Crystal & Space group & Theory & Remark & Result \\
\hline
HfWN & P31m & DFT-r2SCAN & - & ρ 15.48 g/cm³; average nearest-neighbor distance ⟨dNN⟩ 2.133 Å; lattice parameter a 5.299 Å; c 4.981 Å; mean distance d_avg of the 3 nearest atoms from the Hf site 2.226 Å \\
cubic CeHg & Pm-3m & DFT-HSE06 & - & computed bandgap energy 0.00 eV \\
monoclinic HfVI6 & C2/m & HSEsol & - & maximum atom-resolved spin moment 2.698 μB \\
tetragonal RhNi3Zn4 & P4/mmm & PET-OMat-S (machine-learned potential) & - & Hill shear modulus 54.39 GPa; VRH-averaged elastic modulus E 146.0 GPa; single-crystal elastic constant C11 263.9 GPa; single-crystal elastic constant C12 57.15 GPa; single-crystal elastic constant C13 140.3 GPa; single-crystal elastic constant C33 184.4 GPa \\
Ba3Sr5Sn16 & Pm & PET-MAD-S 1.6 (machine-learned potential) & - & cell volume per atom 34.1 Å³/atom \\
monoclinic PdPtAuCu2 & Cm & DFT-HSE06 & - & D(E) averaged from about 0.2 eV below to about 0.2 eV above EF 0.259 states/eV per atom \\
rhombohedral BaPdZnSi & R3m & optPBE-vdW & - & D(E) averaged from about 0.4 eV below to about 0.4 eV above EF 0.576 states/eV per atom \\
triclinic Sc2Si4O11 & P-1 & rVV10 & without LO-TO splitting & highest Γ-point phonon frequency 1031 cm^-1 \\